First-principles data

compound; symmetry; theory; ΔHf [eV atom⁻¹]
Rh(BF4)F2; P21/c, #14; DFT (r2SCAN); -2.37
In2GeSe2; P3m1, #156; r2SCAN+rVV10; -0.52